Computed values

compound  symmetry  case  functional  result
SrSi2-type barium silicide  -  biaxially strained by +1.2% in the (001) plane  r2SCAN meta-GGA  strain energy 2.187 meV per atom; avg. in-plane stress (+ = tension) 1.190 GPa
Hg6S4SeTe  P3m1  -1% uniaxial strain along [11-20]  PET-OMat-S (machine-learned potential)  strain energy 0.349 meV per atom; axial stress under uniaxial loading (tensile positive) -0.386 GPa